## cubic Co (Fm-3m), Ti_Co + O_i defect complex, 108-site supercell, 3.08 Å separation, 3 shared host neighbours, O coordinated by 6 Co, antiparallel moments
RPBE on rescaled r²SCAN geometries results
remark: not checked against measurements
binding energy of the complex (positive if association is favoured): -0.028 eV

## α-BeO, (Li<sub>Be</sub> + F<sub>O</sub>) complex, charge 0, atom: F with 3 Be at 1.74 to 1.78 Å and 1 Li at 1.85 Å, part of the defect
DFT (r2SCAN) results
QTAIM atomic charge of F in the ground state: -0.93 e

## monoclinic Ga<sub>2</sub>O<sub>3</sub>, Na<sub>Ga</sub> defect, octahedral Ga position, charge q = 0, defect density 1e20 cm⁻³
HSE06 (partly with r²SCAN force constants) + T-matrix and Boltzmann transport results
remark: the same calculation in r2SCAN missed its lab check; the longest shear waves are probably too slow; rough, as an atom is too loosely held to be harmonic
average inverse relaxation time for phonon-defect scattering at 1 THz (mass term only): 0.034 ns⁻¹

## reaction MoCp2Cl2* → MoCp2Cl* + Cl* on Mo(110) precovered with 11.4 H per nm², periodic surface cell of 1.75 square nanometres
harmonic transition-state theory on r²SCAN+rVV10//rev-vdW-DF2 results
remark: the same calculation in rev-vdW-DF2 missed its lab check on clean surfaces' barriers; an adsorbed state may be short-lived; may be too fast, as any rise to the separated fragments isn't counted
log10 of the forward rate constant in s⁻¹ at 200 °C: 13.0
log10 of the forward rate constant in s⁻¹ at 300 °C: 13.1
log10 of the forward rate constant in s⁻¹ at 400 °C: 13.1

## the gas-phase protolysis RuOF4 + CH3OH → RuO(CH3O)F3 + HF
transition-state theory with Eckart tunneling on PBE0-D3(BJ)//ωB97X-D3(BJ) results
remark: the same calculation in ωB97M-V missed its lab check on rates; overstated, as the saddle lies below the reactants
log₁₀ of the rate coefficient in cm³ molecule⁻¹ s⁻¹ at 100 °C in the high-pressure limit: -13.5
log₁₀ of the rate coefficient in cm³ molecule⁻¹ s⁻¹ at 200 °C in the high-pressure limit: -13.6
log₁₀ of the rate coefficient in cm³ molecule⁻¹ s⁻¹ at 300 °C in the high-pressure limit: -13.7
log₁₀ of the rate coefficient in cm³ molecule⁻¹ s⁻¹ at 400 °C in the high-pressure limit: -13.7

## AlH(CH<sub>3</sub>)<sub>2</sub>* → Al(CH<sub>3</sub>)<sub>2</sub>* + H* on Br-precovered, Al-terminated Al<sub>3</sub>Ta(110) (7.2 Br/nm²), periodic surface cell of 1.4 square nanometres
r²SCAN+rVV10//rev-vdW-DF2 results
remark: the same calculation in rev-vdW-DF2 missed its lab check on clean surfaces' barriers; the layer has a lower arrangement that the search missed; the barrier may be too high, as the path starts above the reactants' lowest state; the saddle has no imaginary mode on a rigid slab; the surface itself rearranges; counts from the reactant's rearranged layer; the top may be too high, as its layer is in a higher form than the reactant's; may include a further rebuilding of the surface; it binds differently on the clean surface
ΔE<sub>a</sub>,app (covered − clean), with gas-phase reference states: 1.22 eV

## reaction of F⁻ with the SiGe oxide cluster model Ge(OH)<sub>3</sub>-OSiH<sub>3</sub> that breaks the Ge–O bond in aqueous solution, with 2 extra explicit water molecules and 1 M etchant, via an associative route
B3LYP-D4/C-PCM results
remark: this method missed its lab check
free energy rise between the two structures that determine the ωB97M-V barrier (25 °C): 50.6 kJ/mol

## GeSe glass, reaction Ge-Se + NH3 → Ge-NH2 + H-Se of one molecule with one Ge-Se bond, single typical bond, r = 2.4 Å, nearest neighbors 2 Se + 2 Ge for the attacked Ge and 2 Ge for the leaving Se, θ(Ge–Se–Ge) = 96°
PBE0-D3(BJ) on r²SCAN+rVV10 geometries results
remark: barely checked against measurements; a learned potential made the glass; probably about 0.2 eV too low, to judge by coupled cluster on molecules; the highest of 2 saddles; the attacked bond doesn't fully break
transition-state energy relative to the gas-phase molecule and pristine glass: 1.84 eV

## amorphous oxide of In and Ga in the atomic ratio 3:1, O atom (bonded to 1 In and 2 Ga; 3.88 Å from the defect) at an O vacancy holding one H (charge +1; as H on metal; the missing O was bonded to 3 In and 1 Ga; nearest metals Ga at 1.8 Å, In at 2.2 Å, In at 2.3 Å, In at 2.8 Å and Ga at 3.4 Å)
HSE06 on r²SCAN geometries results
remark: such values missed their lab check; a learned potential made the glass
¹⁷O quadrupole coupling constant (C_Q): 4.82 MHz

## Re (P63/mmc), Ca migration by the vacancy mechanism, on Re's site, paired with a vacancy of Re
optB86b-vdW on r²SCAN geometries results
remark: not checked against measurements
migration barrier in all three dimensions: 1.86 eV
highest transition-state energy among the impurity hops, referenced to the ground-state impurity–vacancy complex: 0.02 eV

## amorphous InGaZnO_x (In/Ga/Zn molar ratio 1/1/2), O atom (bonded to 3 In and 1 Zn; 3.66 Å from the defect) at an O vacancy holding two H (charge +2; as one H on metal and a hydroxyl; the missing O was bonded to 1 Ga and 2 Zn; nearest metals Ga at 1.9 Å, Zn at 2.0 Å, Zn at 2.5 Å, Ga at 3.3 Å and Zn at 3.4 Å)
HSE06 on r²SCAN geometries results
remark: such values missed their lab check; a learned potential made the glass
¹⁷O quadrupole coupling constant (C_Q): -2.16 MHz

## missing O atom near the interface of SiO<sub>2</sub> with 4H-SiC(1-100), 2-coordinated site (all Si) in amorphous SiO<sub>2</sub>, 0.4 Å away from interface 1
hybrid DFT (HSE06) results
remark: one site in one model
net spin polarization N↑ − N↓ in charge state +1: 1 μ_B
minimum silicon–silicon separation across the vacancy in the +1 charge state: 2.92 Å
Hirshfeld spin population of the most spin-polarized atom, Si, charge state +1: 0.27 μ_B

## rutile GeO<sub>2</sub> (P42/mnm) with Zr at 6.25% of the Ge positions and a dopant density of 2.2 × 10²¹ /cm³, non-SOC calculation, ordered array of neutral impurities, host at its undoped r2SCAN lattice constants
TASK on r²SCAN geometries results
remark: the same calculation in HSE06 missed its lab check
computed doped-minus-undoped band gap difference using the host-like band edges: 0.340 eV

## normal spinel MgAl<sub>2</sub>O<sub>4</sub>, K<sub>Mg</sub> defect
r²SCAN with HSE06 band edges + a polaron self-interaction correction results
remark: this method missed its lab check on levels
E<sub>ZPL</sub> (electron capture, initial charge 0): 4.73 eV
relaxation energy for electron capture in charge state 0: 1.34 eV
average vibrational quantum for electron capture by a centre of charge 0: 80 meV
lower bound on the HR factor for electron capture at charge 0: 16.6
classical barrier for electron capture by multiphonon emission at a center of charge 0: 2.16 eV
PL band width W(300 K) for electron capture by the 0 state: 0.81 eV

## isolated W adatom at the A step of stepped Ag(111) (square microfacet)
transition-state theory on RPBE with r²SCAN+rVV10's prefactor results
remark: the same calculation in r2SCAN+rVV10 missed its lab check on barriers; the adatom is metastable, as it's lower once it enters or rearranges the surface; the prefactor is assumed, and may be tenfold off; only a scale, as the barrier is under 3 kT
interlayer mass-transport rate per path, exchange mechanism, downward, at 25 °C: 4.5e+11 s⁻¹
interlayer mass-transport rate per path, exchange mechanism, downward, at 100 °C: 5.3e+11 s⁻¹
interlayer mass-transport rate per path, exchange mechanism, downward, at 250 °C: 6.5e+11 s⁻¹
interlayer mass-transport rate per path, exchange mechanism, downward, at 400 °C: 7.2e+11 s⁻¹

## H<sub>2</sub>O* decomposition to OH* and H* on the (211) face of rhodium carrying 1.7 acetylacetonate groups per square nanometer, 1.78 nm² cell, acac: acetylacetonate
RPBE//rev-vdW-DF2 results
remark: not checked against measurements
surface reaction energy ΔE, each adsorbate in its own cell: -0.16 eV